First-principles data

Calculations on the indium manganese iron oxide In2MnFeO6 (R3) with PET-OMat-S (machine-learned potential) (remark: not the ground state) yield a volume per atom of 12 Å³ per atom.
Calculations on the barium lead iridium oxide BaPbIrO4 (I4mm) with MACE-MPA-0 (machine-learned potential) yield a formation energy from the elements of -1.5 eV per atom.
With PET-OMat-S+D3(BJ) (machine-learned potential), we obtain for the lithium titanium tungsten oxide Li2TiWO6 (R3) a bulk modulus B of 128 GPa.
Calculations on In3GaAlP5 (Cm) with DFT-PBE yield a directional harmonic mean hole mass ⟨1/mh*⟩⁻¹ of 0.184 mₑ.
Calculations on ScPd2In intermetallic (Fm-3m) (using the ScAg2In cell parameters) with PET-OMat-S (machine-learned potential) yield an aggregate compressional wave velocity VP of 3.627 km s⁻¹, a polycrystalline transverse sound velocity of 1.687 km s⁻¹ and an elastic-constant Debye temperature TD of 209.7 K.
Calculations on Ca2CoAlO5 (Ima2) with PBE+U yield a largest single-site spin moment (m_max) of 2.950 μB.
Calculations on In5P3As2 (Cm) (+1.2% uniaxial strain along [010]) with DFT-PBEsol yield a total energy per atom referenced to zero strain of 1.011 meV per atom and an axial stress under uniaxial loading (tensile positive) of 0.990 GPa.
With DFT-PBE, we obtain for ScTaO4 (Cmc21) a calculated electronic band gap of 3.5 eV.
Calculations on AuMn2TiO4 (Pmmm) with DFT (LDA) yield an electronic density of states near the Fermi level (within about 0.2 eV) of 0.225 states/eV per atom, a spin polarisation near the Fermi level of -60.88 % and a largest single-site spin moment (m_max) of 3.866 μB.
With DFT (LDA), we obtain for Fe2PtNi intermetallic (P2/m) a formation energy from the elements of 0.0 eV per atom.
Calculations on the platinum palladium silicide PtPdSi (I-4m2) with DFT-PBEsol yield an electronic density of states near the Fermi level (within about 0.2 eV) of 0.426 states/eV per atom and an average Fermi velocity of 6.790 10⁵ m/s.
Calculations on the potassium cadmium antimonide KCdSb (P4/nmm) ((001) biaxial strain, ε = +2%) with WC (remark: without LO-TO splitting) yield a highest Γ-point phonon frequency of 147 cm^-1.
With DFT-PBEsol, we obtain for MgTeO4 (Cmcm) (remark: doubtful) an average of the 4 shortest interatomic distances from the Te site of 1.838 Å.
With DFT-PBEsol, we obtain for CdSiCS (P3m1) (-1.5% [0001] uniaxial strain, lateral dimensions fixed) (remark: without LO-TO splitting) a highest Γ-point phonon frequency of 653 cm^-1.
With MACE-MPA-0 (machine-learned potential), we obtain for the ruthenium cobalt silicide RuCo2Si6 (P-3m1) (+2% biaxial strain parallel to (11-20), zero out-of-plane strain) a total energy per atom referenced to zero strain of 12.30 meV per atom and an average in-plane stress (tensile positive) of 6.870 GPa.
With DFT-PBEsol, we obtain for Ge3SnZr2O9 (Cmmm) (under an applied pressure of 12 GPa) (remark: doubtful) a directional harmonic mean hole mass ⟨1/mh*⟩⁻¹ of 1.399 mₑ.